DFT results

## Heusler FeCo2Ge (Fm-3m), Mg substituting for Fe, 1 in 8
DFT (r2SCAN) results
electronic density of states near the Fermi level (within about 0.4 eV): 0.191 states/eV per atom
DOS spin polarization near E_F: 68.37 %
net spin magnetization integrated over the cell: 42 μB
maximum local spin moment: 3.091 μB